RPBE//rev-vdW-DF2 predicts that the Ru(dmbd)(CO)$_3$* → Ru(CO)$_3$* + dmbd* step on a ruthenium(10$\bar{1}$5) surface precovered with 5.9 NH per nm² (1.69 nm² cell, dmbd: 2,3-dimethylbutadiene) (remark: the layer rearranges into a higher form than its reference, and a lower one may exist; an adsorbed state may be short-lived; the search may have missed a lower arrangement of the layer) has an energy barrier for the surface reaction from the adsorbed initial state of 0.50 eV.

r2SCAN+rVV10//rev-vdW-DF2 predicts that the reaction Ir(EtCp)(CO)2* → Ir(cyclo[C(CHCH3)CHCHCHCH])(CO)2* + H* on Ir(111) precovered with 5.6 NH per nm² (1.61 nm² cell) (remark: the same calculation in rev-vdW-DF2 missed its lab check on clean surfaces' barriers; the layer rearranges into a higher form than its reference, and a lower one may exist; an adsorbate's ring lies on the surface, and has nearly left its metal; the layer has a lower arrangement that the search missed; the search may have missed a lower arrangement of the layer) has an energy barrier for the surface reaction from the adsorbed initial state of 0.74 eV.

rev-vdW-DF2 predicts that the reaction Rh(cod)(Cp)* → Rh(Cp)* + cod* on Rh(111) precovered with 7.6 O per nm² (1.57 nm² cell, cod: 1,5-cyclooctadiene) (remark: this method missed its lab check on clean surfaces' barriers; the layer rearranges into a higher form than its reference, and a lower one may exist; the layer has a lower arrangement that the search missed; the saddle has no imaginary mode on a rigid slab; the search may have missed a lower arrangement of the layer; DFT didn't follow the whole path) has an energy barrier for the surface reaction from the adsorbed initial state of 1.94 eV.

rev-vdW-DF2 predicts that bond scission in CH$_3$OH* to give CH$_3$* and OH* on Mo(110) with a pre-existing CH$_2$CHCH$_2$ adlayer of density 2.7 nm⁻² (1.12 nm² cell) (remark: this method missed its lab check on clean surfaces' barriers; only an estimate, as no saddle converged) has an energy barrier for the surface reaction from the adsorbed initial state of 0.90 eV, a reverse reaction barrier with respect to separately adsorbed products of 2.63 eV and a ΔE$_{TS}$ relative to the clean surface (gas-phase reference for both) of 0.07 eV.